DFT results

## chalcopyrite CdGeP2 (I-42d)
r2SCAN results
second-order elastic constant C33: 100.5 GPa
second-order elastic constant C44: 52.88 GPa
Voigt-Reuss-Hill Poisson ratio ν_VRH: 0.276
aggregate compressional wave velocity V_P: 5.268 km s⁻¹
transverse elastic wave velocity in the polycrystal: 2.931 km s⁻¹
Θ_D (elastic): 344.4 K
experiment: Debye temperature 340 K (chalcopyrite)

## MgSnSe2 (P-6m2)
PBEsol results
second-order elastic constant C33: 112.5 GPa
second-order elastic constant C44: 17.47 GPa
Voigt-Reuss-Hill Poisson ratio ν_VRH: 0.398

## Cl3Lu (P63/m), cell parameters taken from NpCl3
PBEsol results
second-order elastic constant C33: 45.59 GPa
second-order elastic constant C44: 22.83 GPa
Voigt-Reuss-Hill Poisson ratio ν_VRH: 0.313
aggregate compressional wave velocity V_P: 2.752 km s⁻¹
transverse elastic wave velocity in the polycrystal: 1.437 km s⁻¹
Θ_D (elastic): 165.7 K

## Nb6FeSb2 (P-62m)
HSE06 results
second-order elastic constant C33: 266.7 GPa
second-order elastic constant C44: 68.23 GPa
Voigt-Reuss-Hill Poisson ratio ν_VRH: 0.325
aggregate compressional wave velocity V_P: 5.685 km s⁻¹
transverse elastic wave velocity in the polycrystal: 2.894 km s⁻¹
Θ_D (elastic): 369.4 K

## ordered ScAs0.5Sb0.5 (P63/mmc)
r2SCAN results
second-order elastic constant C33: 140.6 GPa
second-order elastic constant C44: 68.78 GPa
Voigt-Reuss-Hill Poisson ratio ν_VRH: 0.242
aggregate compressional wave velocity V_P: 5.343 km s⁻¹
transverse elastic wave velocity in the polycrystal: 3.117 km s⁻¹
Θ_D (elastic): 361.3 K

## Ag2IrCl6 (R-3)
LDA results
second-order elastic constant C33: 37.01 GPa
second-order elastic constant C44: 14.11 GPa
Voigt-Reuss-Hill Poisson ratio ν_VRH: 0.331

## Ge4HfPd6 (P-6m2), cell parameters taken from Ni6HfGe4
PBEsol results
second-order elastic constant C33: 487.2 GPa
second-order elastic constant C44: 127.8 GPa
Voigt-Reuss-Hill Poisson ratio ν_VRH: 0.400
aggregate compressional wave velocity V_P: 6.423 km s⁻¹
transverse elastic wave velocity in the polycrystal: 2.621 km s⁻¹
Θ_D (elastic): 377.3 K

## CsNa2O4V (I-42m)
PBEsol results
second-order elastic constant C33: 57.51 GPa
second-order elastic constant C44: 17.31 GPa
Voigt-Reuss-Hill Poisson ratio ν_VRH: 0.302
aggregate compressional wave velocity V_P: 4.405 km s⁻¹
transverse elastic wave velocity in the polycrystal: 2.346 km s⁻¹
Θ_D (elastic): 306.1 K